First-principles data

reaction Rh(cyclo[CH2CH2CHCHCH2CHCHCH])(EtCp)* → Rh(EtCp)* + cyclo[CH2CH2CHCHCH2CHCHCH]* on Rh(100) by harmonic transition-state theory on rev-vdW-DF2 (remark: this method missed its lab check on barriers; close to its periodic image, so may depend on the cell's size; the barrier may be far too high, as the path may not begin at the reactant's lowest pose; the path may not begin at the reactant's pose; DFT didn't follow the whole path; the saddle is mainly another motion than the bond's breaking) -> log10 kb (s⁻¹ per site, unit coverages) at 300 °C 2.2
the reaction BH3* + F* → BH2* + HF* on Ru(0001) precovered with 11.8 F per nm², 1.02 nm² cell by harmonic transition-state theory on rev-vdW-DF2 (remark: this method missed its lab check on clean surfaces' barriers; an adsorbed state may be short-lived; only an estimate, as no saddle converged) -> log10 kb (s⁻¹ per site, unit coverages) at 300 °C -7.2